Compound; Symmetry; Functional; Result
Na2Ti2As2H; I4/mmm; PBEsol; "logarithmic average phonon frequency ω_log 24.4 meV; λep⟨(ħω)²⟩ 169 meV²"
LaRhSbO; P4/nmm, No. 129; PBEsol; "logarithmic average phonon frequency ω_log 12.4 meV; λep⟨(ħω)²⟩ 110 meV²"
1T-rhodium ditelluride; -; PBEsol; "logarithmic average phonon frequency ω_log 9.8 meV; λL (clean limit) 47 nm; ξ0 (clean limit) 206 nm; superconducting gap variation over the Fermi surface 42 %; λep⟨(ħω)²⟩ 124 meV²"
PtCuBe₂; Fm3̄m, No. 225; PBEsol; "logarithmic average phonon frequency ω_log 16.4 meV; λL (clean limit) 28 nm; ξ0 (clean limit) 852 nm; superconducting gap variation over the Fermi surface 31 %; λep⟨(ħω)²⟩ 415 meV²"
MoZnAl₂; I4/mmm, No. 139; r2SCAN; "logarithmic average phonon frequency ω_log 18.1 meV; clean-limit London penetration depth (r2SCAN) 70 nm; ξ_clean (r²SCAN) 715 nm; r2SCAN product λ⟨ω²⟩ of EPC constant and mean square phonon frequency 207 meV²"
BaCu2Ge2; I4/mmm; PBEsol; "logarithmic average phonon frequency ω_log 9.8 meV; λL (clean limit) 46 nm; ξ0 (clean limit) 1087 nm; λep⟨(ħω)²⟩ 87 meV²"
copper disulphide (CuS₂); R3̄m, No. 166; PBEsol; "logarithmic average phonon frequency ω_log 14.9 meV; λL (clean limit) 45 nm; ξ0 (clean limit) 987 nm; λep⟨(ħω)²⟩ 175 meV²"
ZrNb₂; I4/mmm, No. 139; PBEsol; "logarithmic average phonon frequency ω_log 13.3 meV; λL (clean limit) 52 nm; ξ0 (clean limit) 12 nm; superconducting gap variation over the Fermi surface 28 %; λep⟨(ħω)²⟩ 328 meV²"
YScMg2; Fm-3m; PBEsol; "logarithmic average phonon frequency ω_log 14.4 meV; λep⟨(ħω)²⟩ 118 meV²"
WReB; Ima2; PBEsol; "logarithmic average phonon frequency ω_log 19.1 meV; λL (clean limit) 39 nm; ξ0 (clean limit) 83 nm; superconducting gap variation over the Fermi surface 36 %; λep⟨(ħω)²⟩ 492 meV²"
LaCuAl₄Si₂; P4/mmm, No. 123; PBEsol; "logarithmic average phonon frequency ω_log 16.4 meV; λL (clean limit) 57 nm; ξ0 (clean limit) 201 nm; superconducting gap variation over the Fermi surface 48 %; λep⟨(ħω)²⟩ 344 meV²"
Lu₂Au₃Hg; P4mm, No. 99; PBEsol; "logarithmic average phonon frequency ω_log 9.1 meV; λep⟨(ħω)²⟩ 25 meV²"